DFT results

Formula  Case  Functional  Remark  Result
interstitial hydrogen near the Si₂N₂O/Si(001) heterointerface  2.7 Å into the Si from interface 1, bonded to 1 N at charge +1, bonded to 1 Si at charge -1  HSE06  one site in one model; its depth differs with its charge; this method missed its lab check  +1/-1 trap level above the silicon valence band edge 0.99 eV; (+1/-1) charge transition level below the CBM of Si 0.14 eV; ε(+1/-1) − E_VBM, a-Si₂N₂O 2.48 eV; CTL (+1/-1) depth below the a-Si₂N₂O CBM 2.52 eV
interstitial H near the interface of HfO2/SiO2 on Si(110)  1.2 Å into the Si from interface 1, the upper (110) face of Si against SiO2, bonded to 1 O at charge +1, bonded to 1 Si at charge -1  HSE06  one site in one model; a metastable level; its depth differs with its charge; this method missed its lab check  0/-1 trap level above the silicon valence band edge 0.98 eV; (0/-1) charge transition level below the CBM of Si 0.15 eV; ε(0/-1) − E_VBM, a-SiO₂ 4.52 eV; CTL (0/-1) depth below the a-SiO₂ CBM 2.96 eV; ε(0/-1) − E_VBM, a-HfO₂ 3.83 eV; CTL (0/-1) depth below the a-HfO₂ CBM 1.72 eV